{"compound": "bixbyite In2O3", "space_group": "Ia-3", "system": "Ti on In's site next to Zn on In's site, charge +1, spin 1/2, on the In site with 6 O at a mean 2.19 Å and the In site with 6 O at a mean 2.19 Å, about C1 symmetry", "method": "PBEsol on HSE06 geometries", "remark": "a lower, rearranged state exists", "net spin magnetization summed over all In sites [electrons]": -0.02, "net spin magnetization summed over all O sites [electrons]": 1.00, "net spin magnetization summed over all Ti sites [electrons]": 0.00, "net spin magnetization summed over all Zn sites [electrons]": 0.02}